Relaxed structures from a DFT study of interstitial O near the interface of monoclinic HfO2(001) on amorphous SiO2

They can include metastable forms and reference structures, such as a clean host or a free molecule. Learned potentials proposed many of the starting structures, and made any amorphous part.

A periodic cell (Hf100O357Si78), relaxed in HSE06:
535
Lattice="11.5873 11.5557 0 -11.3424 11.5557 0 0 0 26.6217" pbc="T T T"
O -0.964 1.834 0.105
O 0.532 4.082 0.052
O 2.883 8.646 0.096
O -3.52 8.838 0.11
O 7.943 8.84 0.108
O -8.009 11.323 0.09
O 3.457 11.325 0.106
O -0.84 13.386 0.121
O 0.653 15.635 0.064
O 3.001 20.195 0.092
O 1.181 6.741 0.211
O 1.298 18.292 0.209
O -5.18 15.706 0.311
O 6.277 15.704 0.31
O -1.822 5.298 0.531
O 0.596 9.312 0.518
O -8.557 13.852 0.514
O 2.908 13.853 0.525
O -1.704 16.853 0.528
O 0.714 20.865 0.508
O -3.882 11.816 0.627
O 7.581 11.818 0.619
Hf -5.772 11.408 0.681
Hf 5.693 11.409 0.679
O -6.014 7.015 0.777
O 5.457 7.017 0.765
Hf 3.547 6.785 0.953
Hf -1.461 9.017 0.98
Hf 3.662 18.334 0.962
Hf -1.34 20.571 0.973
Hf 0.789 2.233 1.219
Hf -3.708 4.489 1.246
Hf 0.911 13.788 1.235
Hf -3.58 16.043 1.25
Hf -2.214 12.344 1.416
Hf 9.25 12.346 1.405
Hf -6.612 14.749 1.391
Hf 4.851 14.748 1.395
Hf -9.055 10.099 1.549
Hf 0.133 5.588 1.584
Hf 2.412 10.099 1.562
Hf 0.254 17.143 1.59
Hf -4.64 7.993 1.678
Hf 6.823 7.997 1.677
O 3.618 4.901 1.758
O -10.145 11.871 1.777
O 1.329 11.874 1.799
O -3.024 14.242 1.821
O 8.437 14.244 1.811
O 3.737 16.45 1.767
O -5.606 9.734 1.888
O 5.853 9.734 1.89
O -0.827 7.356 2.011
O -0.711 18.909 2.006
O -1.329 10.692 2.411
O 10.131 10.692 2.399
O -5.866 13.007 2.364
O 5.594 13.005 2.362
O 0.913 3.777 2.539
O -3.717 6.168 2.462
O -3.593 17.723 2.465
O -8.175 8.361 2.568
O 3.288 8.358 2.57
O 1.038 15.332 2.556
O -0.639 1.746 2.735
O -2.842 8.67 2.724
O 8.62 8.669 2.72
O 1.683 6.272 2.821
O -7.604 10.965 2.78
O 3.856 10.961 2.804
O -0.511 13.301 2.756
O -5.032 15.575 2.827
O 6.429 15.577 2.824
O 1.808 17.83 2.817
O -1.13 5.119 3.231
O -7.794 14.409 3.227
O -1.007 16.672 3.236
O 1.253 9.736 3.281
O -3.191 12.115 3.29
O 8.27 12.114 3.282
O 3.674 14.408 3.252
O 1.374 21.294 3.268
O -5.564 7.59 3.497
O 5.897 7.584 3.494
Hf 2.625 4.617 3.69
Hf -1.963 6.972 3.713
Hf -6.621 9.354 3.745
Hf -11.124 11.555 3.65
Hf 0.346 11.557 3.669
Hf -4.185 13.849 3.69
Hf 7.269 13.846 3.682
Hf 2.745 16.174 3.705
Hf -1.844 18.525 3.712
Hf 4.841 9.348 3.752
Hf -7.365 12.609 4.028
Hf 4.093 12.607 4.048
Hf -0.604 3.35 4.149
Hf 1.77 7.929 4.134
Hf -2.787 10.302 4.11
Hf 8.67 10.301 4.097
Hf 1.896 19.49 4.129
Hf -5.143 5.694 4.172
Hf -0.471 14.908 4.173
Hf -5.012 17.245 4.17
O -9.4 12.345 4.407
O 2.066 12.331 4.443
O -2.606 3.04 4.503
O 4.332 5.391 4.468
O -4.8 10.037 4.458
O 6.658 10.034 4.461
O -2.477 14.595 4.515
O 4.448 16.958 4.471
O -0.233 7.558 4.575
O -0.113 19.12 4.564
O 10.548 10.555 5.043
O -5.473 12.876 5.035
O 5.987 12.877 5.031
O 1.307 3.635 5.095
O -3.242 5.936 5.114
O -0.904 10.552 5.064
O 1.441 15.186 5.123
O -3.117 17.489 5.12
O 3.647 8.245 5.155
O -7.818 8.256 5.154
O -0.306 1.467 5.331
O -7.076 10.725 5.345
O 2.075 6.067 5.41
O -2.501 8.39 5.377
O 4.385 10.709 5.37
O -0.177 13.023 5.358
O -4.729 15.336 5.385
O 6.734 15.342 5.377
O 2.19 17.631 5.409
O -2.388 19.943 5.374
O 1.375 8.953 5.936
O -3.167 11.302 5.93
O 8.284 11.297 5.923
O -7.741 13.601 5.899
O 3.727 13.567 5.943
O 1.49 20.526 5.918
O -0.963 4.382 5.954
O -5.502 6.593 6.049
O 5.966 6.589 6.045
O -0.838 15.942 5.964
Hf 1.6 1.736 6.276
Hf -2.979 4.058 6.339
Hf -5.168 10.966 6.293
Hf 6.289 10.958 6.3
Hf 1.724 13.264 6.325
Hf -2.852 15.613 6.349
Hf -0.485 20.173 6.341
Hf 3.947 6.353 6.352
Hf -0.604 8.627 6.356
Hf 4.054 17.919 6.368
Hf -8.352 9.659 6.739
Hf -1.412 11.971 6.735
Hf 10.03 11.975 6.708
Hf -6.015 14.304 6.709
Hf 5.452 14.322 6.71
Hf 0.769 5.06 6.773
Hf -3.76 7.352 6.789
Hf 3.113 9.642 6.754
Hf 0.907 16.61 6.799
Hf -3.642 18.913 6.798
O -9.323 11.447 7.035
O 4.362 4.527 7.131
O -4.739 9.13 7.101
O 6.701 9.124 7.112
O 2.126 11.402 7.073
O -2.359 13.797 7.142
O 9.102 13.794 7.125
O 4.474 16.09 7.118
O -0.137 6.854 7.24
O -0.024 18.405 7.233
O 6.338 12.606 7.645
O -0.461 21.833 7.639
O 1.658 3.358 7.704
O -0.572 10.273 7.672
O -5.129 12.607 7.656
O 1.79 14.897 7.736
O -2.88 5.66 7.761
O 4.009 7.939 7.752
O -7.46 7.961 7.758
O -2.778 17.215 7.776
O 0.111 1.292 7.944
O -6.673 10.52 7.927
O 2.453 5.915 8.027
O -2.102 8.191 8.039
O 4.779 10.518 7.967
O 0.239 12.822 7.979
O -4.322 15.183 7.99
O 7.159 15.187 7.977
O 2.575 17.474 8.031
O -1.985 19.745 8.027
O 2.027 9.247 8.548
O -2.528 11.64 8.511
O 8.954 11.64 8.511
O -7.052 13.983 8.535
O 2.138 20.861 8.499
O -0.286 4.715 8.623
O 4.497 14.051 8.562
O -0.178 16.248 8.624
O -4.785 7.043 8.673
O 6.653 7.044 8.686
Hf -5.794 8.808 8.934
Hf -10.372 11.112 8.87
Hf -3.429 13.436 8.9
Hf 8.043 13.433 8.9
Hf 3.33 4.179 8.959
Hf 5.65 8.814 8.964
Hf 1.155 11.072 8.966
Hf 3.453 15.767 8.974
Hf -1.229 6.508 9.066
Hf -1.1 18.06 9.063
Hf -2.101 9.849 9.343
Hf -6.635 12.145 9.287
Hf 4.853 12.194 9.267
Hf 0.164 2.889 9.371
Hf -4.354 5.206 9.422
Hf 2.488 7.463 9.396
Hf 9.38 9.831 9.353
Hf 0.303 14.42 9.389
Hf -4.244 16.769 9.432
Hf 2.616 19.113 9.443
O 2.84 12.093 9.566
O -4.081 9.538 9.734
O 7.381 9.546 9.725
O -8.633 11.816 9.662
O 5.222 16.49 9.831
O -1.817 2.438 9.866
O 0.518 7.164 9.937
O -1.704 13.981 9.88
O -6.258 16.466 9.851
O 0.659 18.654 9.913
O -0.259 10.107 10.227
O 6.727 12.421 10.241
O -0.079 21.688 10.191
O 2.028 3.169 10.297
O -4.756 12.408 10.252
O 2.16 14.725 10.34
O -2.489 5.356 10.372
O -7.039 7.754 10.379
O 4.341 7.759 10.376
O -2.386 16.936 10.401
O 0.471 0.993 10.543
O -6.328 10.239 10.509
O -4.01 14.858 10.525
O 7.468 14.864 10.519
O 2.809 5.592 10.599
O 5.142 10.256 10.567
O 0.591 12.555 10.582
O 2.956 17.161 10.621
O -1.634 19.462 10.712
O -1.833 7.877 10.753
O 2.266 10.312 10.864
O -2.511 10.97 11.126
O 8.992 10.951 11.118
O -7.023 13.178 11.068
O 4.464 13.162 11.077
O 2.234 20.39 11.098
O -0.198 3.867 11.258
O 1.995 8.972 11.318
O -0.092 15.426 11.251
O -4.748 6.125 11.507
Hf -9.019 12.766 11.525
O -4.644 17.699 11.503
Hf -2.245 3.625 11.581
Hf 4.7 5.965 11.596
Hf -4.41 10.465 11.602
Hf 7.093 10.464 11.617
Hf 2.487 12.748 11.559
Hf -2.122 15.186 11.577
Hf 4.829 17.488 11.608
Hf 0.24 19.804 11.7
Hf -0.043 8.246 11.761
Hf -0.724 11.539 11.833
Hf 10.765 11.535 11.828
Hf -5.212 13.765 11.79
Hf 6.259 13.773 11.8
Hf -7.614 9.464 11.891
Hf 1.561 4.596 12.015
Hf 3.908 9.678 12.046
Hf 1.674 16.147 12.019
O -8.444 11.138 12.338
Hf -3.109 7.026 12.412
O -3.961 8.767 12.39
O 7.593 8.762 12.361
O 5.136 15.472 12.436
Hf -2.92 18.577 12.384
O 1.467 6.959 12.477
O -6.34 15.419 12.481
O 1.584 18.426 12.561
O -0.533 9.847 12.75
O -0.318 21.39 12.699
O 2.541 2.905 12.842
O 7.354 12.245 12.809
O -1.691 13.19 12.823
O 9.772 13.206 12.79
O 2.675 14.454 12.828
O 3.462 11.479 12.873
O -4.141 12.233 12.875
O -7.462 7.701 12.986
O 3.982 7.807 12.969
O -3.716 14.623 13.029
O 7.761 14.639 13.029
O -2.102 4.956 13.073
O 5.561 10.431 13.13
O -6.017 10.51 13.083
O 0.89 12.13 13.104
O -1.986 16.488 13.084
O 3.285 5.465 13.206
O -1.013 7.095 13.23
O -10.645 12.204 13.154
O 3.402 16.941 13.249
O -0.856 18.616 13.17
Si 2.703 6.951 13.527
Si -7.34 14.657 13.532
Si 4.131 14.741 13.521
O 0.5 4.863 13.639
O -6.569 13.155 13.605
Si -3.093 13.257 13.646
O 4.97 13.291 13.598
Si 8.371 13.254 13.626
O 0.601 16.329 13.649
Si 2.835 18.432 13.578
Si -0.751 17.127 13.934
Si -0.887 5.589 13.95
Si 4.91 11.619 14.105
O 1.623 9.794 14.242
Si -6.318 11.604 14.236
O 1.726 21.367 14.262
O -3.43 6.925 14.384
O -3.276 18.468 14.357
Si -10.645 11.267 14.462
Si 0.876 11.265 14.464
O 2.275 7.388 15.026
O 10.779 10.999 15.049
O -7.449 15.118 15.029
O 3.999 15.164 15.031
O -0.626 11.031 15.08
O -7.551 11.056 15.079
O 2.425 18.949 15.055
O 3.995 10.857 15.219
O 6.116 11.892 15.226
O 8.287 13.199 15.238
O -3.155 13.237 15.267
O -5.207 11.795 15.378
O -1.073 5.353 15.541
Si 1.579 8.766 15.517
O -2.525 9.132 15.537
O -0.939 16.915 15.53
Si 1.731 20.339 15.528
O 8.958 9.085 15.56
O -9.844 11.944 15.72
O 1.714 11.949 15.682
Si -3.252 7.68 15.779
Si -3.127 19.197 15.768
O 0.02 8.602 15.872
O 0.186 20.181 15.941
Si -1.117 9.765 15.984
Si -0.996 21.307 16.002
Si 6.914 12.921 16.129
Si -4.465 12.938 16.227
Si -8.579 11.109 16.305
O 6.758 7.832 16.414
O -4.701 7.87 16.44
Si 2.902 11.05 16.354
O -5.366 14.284 16.416
O 6.106 14.323 16.396
Si -6.753 15.134 16.474
Si 4.709 15.142 16.468
O -9.016 9.578 16.673
O 2.339 9.554 16.716
O 4.771 5.142 16.802
O 4.877 16.703 16.829
O -2.425 6.911 16.969
O -2.325 18.418 16.972
Si -1.219 5.847 17.073
Si -1.099 17.378 17.067
O 3.625 14.464 17.444
O -1.216 10.273 17.497
O 10.246 10.295 17.501
O -7.84 14.497 17.471
O 0.149 6.558 17.561
O 4.553 7.692 17.646
O 3.467 11.813 17.646
O -7.956 11.856 17.578
O 7.241 12.301 17.591
O 0.263 18.093 17.561
O -6.903 7.707 17.67
O -4.149 12.336 17.69
Si -5.4 8.323 17.804
Si 6.061 8.3 17.773
Si 4.183 6.138 17.938
O -5.178 9.911 17.885
O 6.273 9.882 17.863
Si 4.306 17.707 17.961
O 2.605 5.978 18.122
O -1.468 4.691 18.221
O -1.34 16.213 18.211
O 2.727 17.559 18.153
Si -8.285 13.239 18.361
Si 3.166 13.236 18.364
O 1.486 1.712 18.694
Si -4.442 11.088 18.712
Si 6.987 11.095 18.654
O 1.593 13.298 18.691
Si 1.189 6.362 18.771
Si 1.296 17.916 18.78
Si -1.403 10.571 19.058
Si 10.032 10.597 19.056
O -4.825 7.709 19.203
O 6.634 7.684 19.175
O 4.943 5.666 19.28
O -3.001 10.683 19.347
O 8.432 10.726 19.313
O 5.072 17.242 19.302
O -0.612 11.924 19.416
O 10.839 11.941 19.423
O 1.318 7.709 19.63
O 1.388 19.274 19.628
Si -0.771 4.381 19.684
O 0.637 5.178 19.72
O -7.372 13.296 19.674
O 4.067 13.324 19.687
Si -0.653 15.923 19.683
O 0.755 16.722 19.723
Si 0.363 1.469 19.838
O 5.924 11.426 19.823
Si 0.485 13.023 19.839
O -0.724 9.384 19.93
O -5.509 11.41 19.877
O -0.643 20.965 19.943
O -0.464 2.836 19.984
O -0.36 14.377 20.003
Si 6.122 6.437 20.058
Si -5.334 6.451 20.079
O -4.095 5.467 20.332
O -3.985 17.006 20.322
O -9.68 10.12 20.446
O 1.814 10.116 20.449
Si 0.722 8.913 20.497
Si 0.804 20.48 20.497
Si -6.54 12.353 20.676
Si 4.922 12.367 20.657
O -1.684 4.863 20.931
O -1.569 16.421 20.92
O 1.285 12.545 21.186
O -10.185 12.551 21.191
O -5.993 6.845 21.515
O 5.46 6.839 21.491
O -7.687 11.547 21.526
O 3.79 11.558 21.528
O -5.544 13.284 21.525
O 5.937 13.286 21.499
Si -3.033 16.567 21.548
Si -3.149 5.013 21.558
Si -9.29 11.234 21.569
Si 2.19 11.237 21.57
O -6.124 15.767 21.998
O 5.344 15.767 21.999
O 0.551 8.476 22.053
O -3.606 15.146 22.141
O 7.861 15.148 22.144
O 0.648 20.036 22.052
Si -5.108 14.565 22.377
Si 6.358 14.56 22.368
Si 5.029 5.716 22.573
Si 5.155 17.268 22.584
O -3.175 6.183 22.701
O -3.059 17.742 22.686
O -9.757 10.604 23.011
O 1.718 10.608 23.011
O 3.537 5.838 23.113
O 3.662 17.392 23.121
Si 0.753 9.333 23.407
Si 0.864 20.885 23.407
O -5.467 5.839 23.875
O -5.283 14.039 23.907
O 6.173 14.022 23.895
O -5.348 17.406 23.863
Si -4.072 6.605 23.999
O -0.681 9.812 23.954
Si -3.949 18.165 23.989
O -0.565 21.365 23.962
O -4.343 8.169 24.258
O 7.126 8.173 24.252
O -1.203 12.251 24.346
O 10.26 12.253 24.334
O -0.226 2.981 24.418
O 1.706 4.676 24.362
O -0.1 14.53 24.432
O 1.83 16.227 24.37
O -3.176 10.408 24.499
O 8.282 10.416 24.498
Si 3.215 5.176 24.563
O 1.343 8.416 24.599
O -7.808 12.987 24.589
O 3.648 12.982 24.596
Si 3.338 16.726 24.569
O 1.461 19.963 24.593
O -0.757 5.495 24.762
Si -1.65 10.76 24.807
Si 9.809 10.765 24.805
O -0.631 17.045 24.765
Si -6.535 13.989 24.903
Si 4.927 13.981 24.899
O -7.207 15.445 24.934
O 4.261 15.439 24.93
Si 0.331 4.355 25.066
Si 0.456 15.906 25.076
Si -0.366 1.609 25.208
Si -0.242 13.16 25.223
O -3.317 6.029 25.317
Si -4.183 9.413 25.297
Si 7.279 9.415 25.294
O -3.193 17.583 25.302
O 3.445 6.216 25.716
O -5.511 10.2 25.718
O 5.949 10.197 25.717
O -10.207 12.632 25.677
O 1.257 12.625 25.694
O 3.568 17.761 25.727
Si -1.777 6.211 25.782
Si -1.656 17.764 25.778
O -1.317 7.715 26.017
Si -8.571 12.65 25.981
Si 2.893 12.649 25.993
O -1.199 19.269 26.012
Si 1.386 8.221 26.196
Si 1.504 19.77 26.191
O -1.488 10.757 26.425
O 9.973 10.763 26.422
O -6.132 13.385 26.372
O 5.331 13.382 26.37
